C8H10Li4O13 [C2221]
functional: r2SCAN+rVV10
me*: 4.00 m_e

triclinic C14H22Cl4N4 [#2]
functional: r2SCAN+rVV10
me*: 4.50 m_e

rhombohedral PbSrLi2Br6 [#146]
functional: r2SCAN+rVV10
me*: 0.93 m_e

orthorhombic PaLiRbS3 [#63]
functional: r2SCAN+rVV10
me*: 7.70 m_e

Li2BeTiO4 [I-4]
functional: r²SCAN
me*: 19.00 m_e

KNb3O6(TeO3)2 [Pbcm]
functional: r²SCAN
me*: 1.50 m_e

trigonal CdAt [#164]
functional: r2SCAN+rVV10
me*: 0.13 m_e

Rb2AcNpTe4 [P2/m]
functional: r2SCAN+rVV10
me*: 0.80 m_e

Rb4ScPu3Se8 [R-3m]
functional: r2SCAN+rVV10
me*: 11.00 m_e

rhombohedral SrBa8Sb6 [#148]
functional: r2SCAN+rVV10
me*: 0.41 m_e

cubic InLiRb2H6 [#225]
functional: r²SCAN
me*: 0.42 m_e

monoclinic NaCs2PO4 [#11]
functional: r²SCAN
me*: 0.42 m_e